Calculated properties

compound; symmetry; method; result
orthorhombic Ag1 As2 Cu1 Ga4 Te4; #21; r2SCAN; Ag–neighbour distance averaged over the 4 closest atoms 2.717 Å
monoclinic Ag2 Al2 S1 Te3; #5; r2SCAN; Ag–neighbour distance averaged over the 4 closest atoms 2.748 Å
AgAu3Sn2Ti2Te8; C2; r2SCAN; "Ag–neighbour distance averaged over the 4 closest atoms 2.811 Å; Au–neighbour distance averaged over the 4 closest atoms 2.767 Å"
orthorhombic Ag3 Al2 F10 Tl1; #25; rev-vdW-DF2; Ag–neighbour distance averaged over the 4 closest atoms 2.434 Å
CuAgV2O6; Immm; r2SCAN; Ag–neighbour distance averaged over the 4 closest atoms 2.370 Å
NaAg3Al2B2S8; C2; PBEsol; "Ag–neighbour distance averaged over the 4 closest atoms 2.545 Å; Na–neighbour distance averaged over the 4 closest atoms 2.564 Å"
monoclinic Ag1 Br2 Cl6 Cu3; #8; r2SCAN+D3(BJ); "Ag–neighbour distance averaged over the 4 closest atoms 2.499 Å; Cu–neighbour distance averaged over the 4 closest atoms 2.310 Å"
monoclinic Ag1 Cs2 Li1 Te4 Ti1; #3; PBEsol; Ag–neighbour distance averaged over the 4 closest atoms 2.773 Å
monoclinic Ag1 Li5 S6 Se2 V2; #8; r2SCAN; "Ag–neighbour distance averaged over the 4 closest atoms 2.540 Å; Li–neighbour distance averaged over the 4 closest atoms 2.474 Å"